DFT results

## LaNiIrAs2 (space group P4/nmm), (112) face, spin-restricted
r2SCAN meta-GGA results
surface energy: 0.93 J/m2